Simulation summary

At the LDA level, a 2D sheet of W3NbS4Se4 (space group R3m) (1-layer slab) shows a density of states N(E) averaged over approximately EF ± 0.2 eV of 0.412 states/eV per atom.
According to LDA, the (100) surface of NbSiAs (space group P4/nmm) (8.8 Å film) has a density of states N(E) averaged over approximately EF ± 0.2 eV of 0.517 states/eV per atom.
According to PW91, InScNBi (space group P3m1) has a density of states N(E) averaged over approximately EF ± 0.2 eV of 0.429 states/eV per atom and a Fermi velocity averaged over the Fermi surface of 4.118 10⁵ m/s.
According to RPBE, ScLi6Na (space group R-3m) has a density of states N(E) averaged over approximately EF ± 0.2 eV of 0.802 states/eV per atom.
According to SCAN, the (10-10) surface of Fe2P-type Pt2Ge (space group P-62m) (11.7 Å film) has a density of states N(E) averaged over approximately EF ± 0.2 eV of 0.285 states/eV per atom.
At the PBEsol level, a thin (111)-oriented layer of Cu (copper) (~10 Å thick, outermost Cu replaced by Ni) shows a density of states N(E) averaged over approximately EF ± 0.2 eV of 1.043 states/eV per atom, a spin polarisation near the Fermi level of -54.21 % and a max. atomic spin moment ms of 0.421 Bohr magnetons.
According to PBEsol, the (100) PdTiSi2 surface (space group Pmn21) (9.8 Å slab) has a density of states N(E) averaged over approximately EF ± 0.2 eV of 0.462 states/eV per atom.
According to PBE+D3(BJ), a 2D sheet of Cu2Sb2Se5 (space group P-3m1) (2 ML) has a density of states N(E) averaged over approximately EF ± 0.2 eV of 0.600 states/eV per atom.
At the LDA level, trigonal iridium ditelluride shows a density of states N(E) averaged over approximately EF ± 0.2 eV of 0.576 states/eV per atom and a Fermi velocity averaged over the Fermi surface of 5.989 10⁵ m/s.
At the r2SCAN level, the (010) ZnNiS4 surface (space group P21/c) (5.7 Å slab) shows a density of states N(E) averaged over approximately EF ± 0.2 eV of 0.597 states/eV per atom.
According to LDA, the (100) C54 titanium digermanide surface (7.6 Å slab) has a density of states N(E) averaged over approximately EF ± 0.2 eV of 0.795 states/eV per atom.
According to PBE, the (101) surface of RuNiSi4 (space group P4/mmm) (12.8 Å film) has a density of states N(E) averaged over approximately EF ± 0.2 eV of 0.320 states/eV per atom.
At the PBEsol level, the (001) Fe2MoB4 surface (space group Immm) (6.3 Å slab) shows a density of states N(E) averaged over approximately EF ± 0.2 eV of 0.576 states/eV per atom, a spin polarisation near the Fermi level of -26.53 % and a max. atomic spin moment ms of 1.566 Bohr magnetons.
According to r2SCAN, the (001) surface of HoBi (space group Fm-3m) (6.3 Å film) (remark: doubtful: the cells may be in different spin or electronic states, so their differences needn't come from the stated change) has a density of states N(E) averaged over approximately EF ± 0.2 eV of 2.631 states/eV per atom, a spin polarisation near the Fermi level of -84.03 % and a max. atomic spin moment ms of 3.575 Bohr magnetons.
According to revPBE, the (10-10) NbTa2C3 surface (space group P-3m1) (5.4 Å slab) has a density of states N(E) averaged over approximately EF ± 0.2 eV of 0.343 states/eV per atom.
At the rSCAN level, BiLiMg (space group F-43m) (remark: doubtful: the cell's symmetry or starting geometry may have kept it from a lower structure) shows a density of states N(E) averaged over approximately EF ± 0.2 eV of 0.213 states/eV per atom.
According to PBE, a thin (110)-oriented layer of NiCoSi2 (approximately 9 Å in thickness, {110}-oriented in the parent tetragonal frame, copper in place of the outermost cobalt) has a density of states N(E) averaged over approximately EF ± 0.2 eV of 0.301 states/eV per atom.
At the PBE level, the (001) B-phase vanadium(IV) oxide surface (18.5 Å slab) shows a density of states N(E) averaged over approximately EF ± 0.2 eV of 0.431 states/eV per atom, a spin polarisation near the Fermi level of 99.12 % and a max. atomic spin moment ms of 0.972 Bohr magnetons.
According to PBE, the (110) surface of PdSe2 (space group Pa-3) (4.4 Å film) has a density of states N(E) averaged over approximately EF ± 0.2 eV of 0.622 states/eV per atom.
At the BLYP level, the (0001) C40 tantalum digermanide surface (11.2 Å slab) shows a density of states N(E) averaged over approximately EF ± 0.2 eV of 0.718 states/eV per atom.
According to r²SCAN+rVV10, the (10-10) facet of NiAl (nickel monoaluminide) (space group R-3m) (3.9 Å slab) has a density of states N(E) averaged over approximately EF ± 0.2 eV of 0.600 states/eV per atom.
According to r2SCAN, a thin (0001)-oriented layer of SnFe3 (~8 Å thick, outermost Sn replaced by Ga) has a density of states N(E) averaged over approximately EF ± 0.2 eV of 0.773 states/eV per atom, a spin polarisation near the Fermi level of -52.63 % and a max. atomic spin moment ms of 2.880 Bohr magnetons.
According to r²SCAN+D3(BJ)-ATM, Ru2B3 (space group P63/mmc) has a density of states N(E) averaged over approximately EF ± 0.2 eV of 0.191 states/eV per atom.
At the LDA level, a 2D sheet of NbSe2 (niobium(IV) selenide) (space group P63/mmc) (2 ML) shows a density of states N(E) averaged over approximately EF ± 0.2 eV of 0.907 states/eV per atom.
At the r²SCAN+rVV10 level, the (001) MoW2Ta surface (space group C2/c) (6.8 Å slab) shows a density of states N(E) averaged over approximately EF ± 0.2 eV of 0.882 states/eV per atom.
According to LDA, L11 NiCu (space group R-3m) (remark: doubtful) has a density of states N(E) averaged over approximately EF ± 0.2 eV of 0.796 states/eV per atom.
At the r²SCAN+rVV10 level, MoNbSe4 (space group Cm) shows a density of states N(E) averaged over approximately EF ± 0.2 eV of 0.540 states/eV per atom.
At the PBE level, a (110) film of RuAl (about 8 Å thick, with Ta for the outermost Al) shows a density of states N(E) averaged over approximately EF ± 0.2 eV of 0.787 states/eV per atom.
According to PBEsol, Pt2Mo-type VNi2 (space group Immm) has a density of states N(E) averaged over approximately EF ± 0.2 eV of 0.852 states/eV per atom and a Fermi velocity averaged over the Fermi surface of 3.502 10⁵ m/s.
According to PBE, the (100) Al4Cu3 surface (space group C2/m) (13.1 Å slab) has a density of states N(E) averaged over approximately EF ± 0.2 eV of 0.346 states/eV per atom.
According to PBE, Pd2GeSi (space group P21/m) has a density of states N(E) averaged over approximately EF ± 0.2 eV of 0.282 states/eV per atom.
At the r2SCAN level, a thin (100)-oriented layer of Pd2CaAs2 (about 9 Å thick, orientation given in the ordered crystal's axes, with phosphorus in place of the outermost arsenic) (remark: doubtful) shows a density of states N(E) averaged over approximately EF ± 0.2 eV of 0.449 states/eV per atom.